DFT results

Within PBEsol, Sc3Zr2N4 (space group R-3m) is found to have a cell volume per atom of 12.9 Å³/atom.
TiNbSe4 (space group C2/m) was studied in PBEsol, where its cell volume per atom equals 23.5 Å³/atom.
Zn2HgS3 (space group Cmc2_1) was studied in PET-OMat-S (machine-learned potential), where its cell volume per atom equals 22.2 Å³/atom.
Within EAM (force field), Co6Pt2Ni (space group C2/m) is found to have a cell volume per atom of 11.7 Å³/atom.
Within PBEsol, TiV6Mn2 (space group C2/m) is found to have a cell volume per atom of 12.5 Å³/atom.
Within PET-OMat-S (machine-learned potential), CoAgSb2 (space group P-3m1) is found to have a cell volume per atom of 20.5 Å³/atom.
Fe2Ga2S5 (space group P-3m1) was studied in r2SCAN+rVV10 (remark: not the ground state), where its cell volume per atom equals 18.9 Å³/atom.
ZrCuSi (space group Pnma) was studied in PBEsol, where its cell volume per atom equals 15.1 Å³/atom.